Calculated properties

| Formula | Symmetry | System | Theory | Remark | Result |
|---|---|---|---|---|---|
| MgSiAs₂ (112̄0) | P3m1 | 4.0 Å thick | PBEsol+D3(BJ) | doubtful: it includes the strain energy of another functional's geometry | surface energy 0.59 J/m² |
| Zn₂MgSe₃ | P3m1 | neutral interstitial Mg, supercell of 24 atoms | mBJ | - | computed widest gap near the Fermi level 1.467 eV; computed gap between filled and empty levels 0.655 eV |